First-principles data

DFT (PBEsol) gives chalcopyrite CuBS₂ (temperature: 300) a PBEsol κ_lat enhancement from full isotopic enrichment of all elements at T = 300 K of 1.5 %.